Computed values

MACE-MPA-0 (machine-learned potential) predicts that AlRu3Ti2(101) (P4/mmm) (8.6 Å film) has a surface energy of 2.90 J/m².

PBEsol gives Zn3Sr(100) (Pmmn) (10.7 Å film) a surface energy of 0.87 J/m².